Computed values

Task: estimate the PBE+D3(BJ) result for NbTiS4 (P-6m2).
Answer: density of states within about 0.2 eV of the Fermi level 0.526 states/eV per atom